Simulation summary

- CuLa4Mg (P4/mmm): PET-OMAD-S (machine-learned potential) (remark: doubtful: it relaxed to a cell whose proportions differ from the given one's by over 8%) atomic volume 29 Å^3/atom
- titanium(IV) oxide(B), P replacing O (P_O) (site 2 of 4), 1 in every 24 substituted: DFT-r2SCAN (remark: doubtful: the cell isn't fully relaxed) cell spin magnetic moment 1 μ_B, largest local magnetic moment (spin contribution) 0.377 μ_B
- RhW3B3 (Cmcm), neutral W antisite on the Rh site (W_Rh), 42-site supercell, all Δμ = 0 relative to the elemental phases: r2SCAN-L (remark: doubtful: it includes the strain energy of another functional's geometry) defect formation energy 1.1 eV
- Mg2Hf2Pt3 (Cm): DFT-PBEsol (remark: doubtful: it relaxed to a cell whose proportions differ from the given one's by over 8%) atomic volume 18 Å^3/atom
- AlNiScN (P4/nmm): MS-B86bl calculated bandgap energy 0.0 eV
- Ge4Si5C3 (P3m1), Sb replacing Ge (Sb_Ge) (site 1 of 4), 1 in every 12 substituted: OFR2 (remark: doubtful: it includes the strain energy of another functional's geometry) substitution energy 0.7 eV
- ZnAg2Cl4 (I-4): DFT-r2SCAN (remark: doubtful) c lattice constant 10.96 Å
- HCdOF (Pmn2_1), (0 1 0) surface, 11.0-Å-thick slab: DFT (LDA) γ_surf 0.5 J/m2
- CaPt2AlGe (P4/nmm), (100) surface, 8.2 Å film: DFT-PBEsol γ_surf 1.2 J/m2
- Ir3B2 (Fdd2), neutral Ir-site vacancy (V_Ir) (site 2 of 2), B-rich environment, 30 atoms per supercell: r2SCAN+SOC (remark: doubtful: it includes the strain energy of another functional's geometry) defect formation energy 1.7 eV
- NbRh3 (Pm-3m): PBEsol+DMFT max. long-lived d moment (PM state) 0.063 μ_B, maximum equal-time d-shell moment 1.705 μ_B
- β-trisilicon tetranitride (P6_3/m), Nb replacing Si (Nb_Si), Nb doping level: 16.7%: DFT-r2SCAN (remark: doubtful) cell spin magnetic moment 0.250 μ_B
- Au4Al3 (I4/mmm), (110) surface, 4.9 Å film: DFT-PBEsol electronic DOS in a window of about ±0.2 eV centered on the Fermi energy 0.340 states/eV per atom
- Ir3Ca2Si (R-3m), neutral interstitial H (H_i), supercell of 24 atoms: TASK electronic DOS in a window of about ±0.4 eV centered on the Fermi energy 0.471 states/eV per atom
- TaPd (P4/nmm), Cd substituting for Pd, 1 in 16: DFT-r2SCAN substitution energy 1.6 eV
- Ti3MnPd4 (P4/mmm), (110) surface, 6.5 Å film: DFT-PBEsol γ_surf 2.0 J/m2